Computed values

Task: estimate the DFT (r2SCAN) result for Lu2Zr2O7 (C2/m) (remark: elastically unstable).
Answer: elastic constant (C11) 285 GPa, elastic constant (C12) 102 GPa, elastic constant (C13) 100 GPa, elastic constant (C22) 124 GPa, elastic constant (C23) 75.0 GPa and elastic constant (C33) 178 GPa

Task: estimate the DFT (r2SCAN) result for Sn2IF3 (C2221).
Answer: elastic constant (C44) 9.7 GPa, elastic constant (C55) 13.2 GPa and elastic constant (C66) 9.5 GPa

Q: What does DFT (r2SCAN) give for Fe4Ge2Zr (Pnnm)?
A: The elastic constant (C11) is 184 GPa, the elastic constant (C12) is 127 GPa, the elastic constant (C13) is 114 GPa, the elastic constant (C22) is 223 GPa, the elastic constant (C23) is 79.1 GPa and the elastic constant (C33) is 275 GPa.

Q: What does DFT (r2SCAN) give for La2HfSe5 (Pnma)?
A: The elastic constant (C11) is 90.8 GPa, the elastic constant (C12) is 62.7 GPa, the elastic constant (C13) is 32.5 GPa, the elastic constant (C22) is 136 GPa, the elastic constant (C23) is 62.7 GPa and the elastic constant (C33) is 109 GPa.

Q: What does DFT (r2SCAN) give for F3KOTe (P4_2/n)?
A: The elastic constant (C16) is -0.6 GPa.

Q: What does DFT (r2SCAN) give for Cu2PdY8 (C2/m)?
A: The elastic constant (C11) is 72.8 GPa, the elastic constant (C12) is 36.6 GPa, the elastic constant (C13) is 45.9 GPa, the elastic constant (C22) is 85.4 GPa, the elastic constant (C23) is 38.1 GPa and the elastic constant (C33) is 81.1 GPa.

Task: estimate the r²SCAN+U result for CaMnO6Sb (P-31c).
Answer: elastic constant (C11) 228 GPa, elastic constant (C12) 127 GPa, elastic constant (C13) 73.6 GPa, elastic constant (C33) 107 GPa, elastic constant (C44) 48.0 GPa and elastic constant (C15) 10.7 GPa

Task: estimate the DFT (r2SCAN) result for LaMnN2 (P1).
Answer: elastic constant (C11) 197 GPa, elastic constant (C12) 90.5 GPa, elastic constant (C13) 80.9 GPa, elastic constant (C22) 199 GPa, elastic constant (C23) 86.2 GPa and elastic constant (C33) 217 GPa

Q: What does r²SCAN+rVV10 give for C17H12FNO (P-1)?
A: The elastic constant (C24) is 0.6 GPa, the elastic constant (C25) is -1.6 GPa, the elastic constant (C26) is 3.1 GPa, the elastic constant (C34) is -4.0 GPa, the elastic constant (C35) is -1.3 GPa and the elastic constant (C36) is 0.2 GPa.

Task: estimate the DFT (r2SCAN) result for Ag2BaCuO8V2 (P-1).
Answer: elastic constant (C45) 1.0 GPa, elastic constant (C46) 2.4 GPa and elastic constant (C56) 5.0 GPa

Task: estimate the DFT (r2SCAN) result for Gd5O12Ru2 (C2/m).
Answer: elastic constant (C44) 57.2 GPa, elastic constant (C55) 70.6 GPa, elastic constant (C66) 61.1 GPa, elastic constant (C15) 8.8 GPa, elastic constant (C25) -2.3 GPa and elastic constant (C35) -2.9 GPa

Task: estimate the DFT (r2SCAN) result for P2S6Sr2 (P2_1/c).
Answer: elastic constant (C11) 43.4 GPa, elastic constant (C12) 22.0 GPa, elastic constant (C13) 25.0 GPa, elastic constant (C22) 47.5 GPa, elastic constant (C23) 25.9 GPa and elastic constant (C33) 53.8 GPa

Task: estimate the DFT (r2SCAN) result for MnN2Sr2 (C2/m).
Answer: elastic constant (C46) -6.3 GPa

Task: estimate the DFT (r2SCAN) result for AgIn12La4 (Im-3m).
Answer: elastic constant (C11) 96.5 GPa, elastic constant (C12) 39.6 GPa and elastic constant (C44) 35.6 GPa

Q: What does DFT (r2SCAN) give for Ba2MgSn3 (Cm)?
A: The elastic constant (C11) is 50.1 GPa, the elastic constant (C12) is 26.3 GPa, the elastic constant (C13) is 13.1 GPa, the elastic constant (C22) is 72.1 GPa, the elastic constant (C23) is 17.8 GPa and the elastic constant (C33) is 67.2 GPa.

Task: estimate the r²SCAN+U result for Ca3LaO12V4 (Pm).
Answer: elastic constant (C44) 116 GPa, elastic constant (C55) 113 GPa, elastic constant (C66) 96.4 GPa, elastic constant (C15) -0.5 GPa, elastic constant (C25) -0.4 GPa and elastic constant (C35) -1.6 GPa

Q: What does r²SCAN+rVV10 give for HfPS5Tl (P-1)?
A: The elastic constant (C44) is 9.1 GPa, the elastic constant (C55) is 8.7 GPa, the elastic constant (C66) is 8.2 GPa, the elastic constant (C14) is 4.6 GPa, the elastic constant (C15) is 1.0 GPa and the elastic constant (C16) is 2.7 GPa.

Q: What does DFT (r2SCAN) give for Li2UO4 (lithium uranate) (Pnma)?
A: The elastic constant (C11) is 165 GPa, the elastic constant (C12) is 44.8 GPa, the elastic constant (C13) is 38.1 GPa, the elastic constant (C22) is 151 GPa, the elastic constant (C23) is 50.5 GPa and the elastic constant (C33) is 142 GPa.

Task: estimate the r²SCAN+rVV10 result for Ag3VSe2S2 (Cmm2).
Answer: elastic constant (C11) 34.0 GPa, elastic constant (C12) 26.3 GPa, elastic constant (C13) 12.4 GPa, elastic constant (C22) 41.2 GPa, elastic constant (C23) 15.1 GPa and elastic constant (C33) 48.6 GPa

Q: What does DFT (r2SCAN) give for GeInPt (C2/m)?
A: The elastic constant (C46) is 12.5 GPa.

Task: estimate the r²SCAN+U result for CaY2VO6 (P1).
Answer: elastic constant (C45) -0.6 GPa, elastic constant (C46) -11.1 GPa and elastic constant (C56) -3.0 GPa

Q: What does r²SCAN+rVV10 give for NbS6V2 (C2/m)?
A: The elastic constant (C11) is 44.8 GPa, the elastic constant (C12) is 10.5 GPa, the elastic constant (C13) is 38.7 GPa, the elastic constant (C22) is 114 GPa, the elastic constant (C23) is 12.9 GPa and the elastic constant (C33) is 65.4 GPa.

Q: What does DFT (r2SCAN) give for Ba2O5Te2 (Pm)?
A: The elastic constant (C46) is 5.9 GPa.

Q: What does DFT (r2SCAN) give for FeAl2S4 (I-42m)?
A: The elastic constant (C11) is 74.0 GPa, the elastic constant (C12) is 49.5 GPa, the elastic constant (C13) is 32.2 GPa, the elastic constant (C33) is 72.1 GPa, the elastic constant (C44) is 34.1 GPa and the elastic constant (C66) is 54.8 GPa.

Q: What does DFT (r2SCAN) give for Sc2ZrNiCu2In3 (Amm2)?
A: The elastic constant (C11) is 116 GPa, the elastic constant (C12) is 97.2 GPa, the elastic constant (C13) is 91.7 GPa, the elastic constant (C22) is 172 GPa, the elastic constant (C23) is 62.2 GPa and the elastic constant (C33) is 183 GPa.

Task: estimate the r²SCAN+U result for Ba2CrO6W (I4/mmm).
Answer: elastic constant (C11) 277 GPa, elastic constant (C12) 89.5 GPa, elastic constant (C13) 82.6 GPa, elastic constant (C33) 143 GPa, elastic constant (C44) 63.1 GPa and elastic constant (C66) 88.1 GPa

Task: estimate the r²SCAN+U result for Co5MgO28P8 (P-1).
Answer: elastic constant (C24) -21.5 GPa, elastic constant (C25) -5.7 GPa, elastic constant (C26) 10.9 GPa, elastic constant (C34) -12.2 GPa, elastic constant (C35) 6.8 GPa and elastic constant (C36) 3.6 GPa

Task: estimate the r²SCAN+U result for Li4MnO6Pb (C2).
Answer: elastic constant (C11) 225 GPa, elastic constant (C12) 74.9 GPa, elastic constant (C13) 36.2 GPa, elastic constant (C22) 182 GPa, elastic constant (C23) 29.8 GPa and elastic constant (C33) 180 GPa

Q: What does DFT (r2SCAN) give for BaGeF6 (barium hexafluorogermanate) (R-3)?
A: The elastic constant (C15) is -2.0 GPa.

Q: What does DFT (r2SCAN) give for HfAu4In (C2/m)?
A: The elastic constant (C11) is 246 GPa, the elastic constant (C12) is 119 GPa, the elastic constant (C13) is 103 GPa, the elastic constant (C22) is 157 GPa, the elastic constant (C23) is 112 GPa and the elastic constant (C33) is 158 GPa.

Q: What does DFT (r2SCAN) give for Ag2Ni4Si7 (C2/m)?
A: The elastic constant (C11) is 238 GPa, the elastic constant (C12) is 82.5 GPa, the elastic constant (C13) is 101 GPa, the elastic constant (C22) is 302 GPa, the elastic constant (C23) is 103 GPa and the elastic constant (C33) is 278 GPa.

Task: estimate the DFT (r2SCAN) result for SrIr2GaGe (P4/nmm).
Answer: elastic constant (C11) 206 GPa, elastic constant (C12) 89.6 GPa, elastic constant (C13) 108 GPa, elastic constant (C33) 194 GPa, elastic constant (C44) 55.1 GPa and elastic constant (C66) 62.8 GPa